Computed values

| crystal | method | result |
|---|---|---|
| BeTe (110) deposited on AgInO2 (01-12) | r2SCAN+rVV10 | work of separation W_sep 0.89 J m⁻²; shortest interatomic distance across the interface 1.53 Å; interface dipole potential step ΔV 0.58 eV |
| Mg (0001) bonded to TaN-terminated ε-Fe2N-type Ta2N (10−11) | r2SCAN+rVV10 | work of separation W_sep 1.94 J m⁻²; work of adhesion W_ad (at most 2γ_metal) 1.33 J m⁻²; contact angle 0 °; interfacial distance 1.71 Å |